{"formula": "Hf3S2Se2Te2", "sg": "P3m1", "case": "-1.5% biaxial strain in the (0001) plane", "xc": "r²SCAN+D3(BJ)", "lattice parameter along the a axis [angstrom]": 3.718, "length of lattice vector c [angstrom]": 19.12, "density [g/cm3]": 7.346, "mean nearest-neighbour distance [angstrom]": 2.647, "shortest bond length from S to its first coordination sphere [angstrom]": 2.522, "maximum first-shell bond length around sulfur [angstrom]": 2.550}
{"formula": "Cd2SnPbGe2P2As2", "sg": "P1", "xc": "DFT (r2SCAN)", "lattice parameter along the a axis [angstrom]": 6.379, "unit-cell parameter b [angstrom]": 6.551, "length of lattice vector c [angstrom]": 6.651, "density [g/cm3]": 6.144, "mean nearest-neighbour distance [angstrom]": 2.524, "shortest bond length from P to its first coordination sphere [angstrom]": 2.422}